Computed values

LDA on r²SCAN+rVV10 geometries predicts that an unsupported (101) nanosheet comprising 8 cationic layers of orthorhombic Pca21-HfO2 (polar axis ∥ c, 3 O removed and 3 NH put in instead at each surface of a 36 Å² cell) (remark: not checked against measurements; includes the effect of the field from its faces' net charge; it may have no barrier to the lower form; only metastable) has a slab excess energy over the bulk crystal and isolated NH3 and H2O at 0 K, divided by the combined area of both faces of 3.357 J m⁻², a relative energy (references: monoclinic P21/c bulk, free NH3 and free H2O, 0 K) of 1001.9 meV per cation and an energy of reaction of the bare film with NH3 to release H2O, per O replaced by NH (exothermic if negative) of 0.872 eV.